Simulation summary

Ag3 Bi8 Ca4 (P4̄m2, No. 115), neutral v_Bi (site 2 of 4), 30 atoms/cell by r2SCAN => density of states within about 0.4 eV of the Fermi level 0.429 states/eV per atom
Al2 Au2 Dy1 (100) surface (P4/nmm, No. 129), 4.3 Å thick by PET-OMat-S (machine-learned potential) => surface energy 1.05 J/m2
CaGa2Sn (Pnma), Mg substituting for Sn, 1 in 8 by HISS => density of states within about 0.4 eV of the Fermi level 0.190 states/eV per atom
Ba3SrTa2O9 (P-3m1), Ni substituting for Ta, 1 in 4 by r2SCAN => substitution energy 10.32 eV
Cd4 Mg1 S3 Se2 (R3m, No. 160) by r2SCAN+D3(BJ) => mean electron mass 0.15 m_e
ZrPd2Cu (Pmmn), (001) surface, 9.7 Å film by PBEsol => surface energy 2.01 J/m2
Ag5 S1 Se2 (Imm2, No. 44) by HSE06 => calculated band gap 0.00 eV
Rh4Co (C2/m) by SevenNet-l3i5 (machine-learned potential) => bulk modulus 246 GPa
C1 Ge4 Si1 (I4̄m2, No. 119), Ga_Ge (next to 2 C and 2 Ge), substitution level 1/20 by r2SCAN => substitution energy -0.31 eV
Zr2MoSi6 (C222) by r2SCAN => lattice constant a 4.850 Å, lattice constant b 8.536 Å, lattice constant c 6.696 Å
Hf10 Sb4 Sn1 V1 (C2, No. 5), P_Sb, substitution level 1/8 by rev-vdW-DF2 => density of states within about 0.4 eV of the Fermi level 0.807 states/eV per atom
Al2 Ga2 P3 Sb1 (P3m1, No. 156), Ge_Al (next to 3 P and 1 Sb), x_Ge = 12.5% by r2SCAN => lattice constant a 3.985 Å, lattice constant c 13.08 Å, mean distance from the doped site to its 4 nearest neighbours 2.523 Å, change in volume per atom 0.440 %
C2 Si1 Zr4 (Cmcm, No. 63) by HSE06 => energy of formation -0.93 eV/atom
AsP5, Sb substituting for P (site 2 of 5) in a sheet, 1 in 25 by LDA (remark: doubtful) => ionization energy 5.18 eV
Au2 La2 Ni1 (010) surface (C2/m, No. 12), 4.0 Å thick by PBEsol => surface energy 1.10 J/m2
As1 In4 N1 P2 (010) surface (Cm, No. 8), 8.0 Å thick by PBEsol => ionization energy 5.22 eV